Simulation summary

At the LDA + Kubo-Greenwood on PBEsol geometries level, randomly distributed Ti_Al substitutional defects in RuAl (ruthenium aluminide) in Pm3̄m (11.8 per 100 lattice sites, or 24% of the Al sites, atoms at rest, averaged over directions) shows a residual electrical resistivity of 35.6 micro-ohm cm and a ratio of residual resistivity ρ0 to defect content of 3.0 μΩ cm per % of sites.
According to RPBE + transition-state theory with a kT/h prefactor, a Si dangling bond (backed by three Si, a centre of the Pb family) near the interface of Si(001) surface covered with SiO₂ (0.9 Å into the Si from interface 1, total charge 0, reaction: Si-H + H2O → Si-OH + H2) (remark: one path at one site in one model; not checked against measurements) has a log10 of the ZPE-corrected reverse rate constant in s⁻¹ at 125 °C of -11.5 and a log10 of the ZPE-corrected reverse rate constant in s⁻¹ at 400 °C of -1.3.
According to transition-state theory on RPBE with PBEsol's prefactor, a single W adatom on Cu(111) with Mn in a quarter of its top layer (remark: not checked against measurements; functionals disagree on its spin; the added element's arrangement is assumed) has a rate constant k_hop(25 °C) per path, easiest direction of 0.062 s⁻¹, a rate constant k_hop(100 °C) per path, easiest direction of 32 s⁻¹, a rate constant k_hop(250 °C) per path, easiest direction of 39000 s⁻¹ and a rate constant k_hop(400 °C) per path, easiest direction of 2e+06 s⁻¹.
According to DFT-HSE06, S on the O site (S(O)) in ordered Hf₀.₅Zr₀.₅O₂ in Pc (on the O site with 2 Hf + 2 Zr neighbours at a mean 2.19 Å, net spin 1 μB at charge +5 and 0 μB at charge +4, in a metastable form at charge +4) (remark: it has rearranged away from the named sites; one charge is never the lowest (negative U); an unsure charge correction; a lower structure may be missing) has a (+4/+5) defect level above the top of the valence band of 1.05 eV and a (+4/+5) defect level below the bottom of the conduction band of 4.57 eV.